First-principles data

At the HISS level, the oxygen vacancy with 2 added hydrogen atoms near the interface of SiO2 deposited on 4H-SiC(11-20) (at a depth of 0.6 Å in amorphous SiO2 from interface 1) (remark: one site in one model; one charge is only metastable; the same calculation in HSE06 missed its lab check) shows a trap energy E_T − E_V for the -1/-2 transition, with E_V of 4H-SiC of 3.93 eV.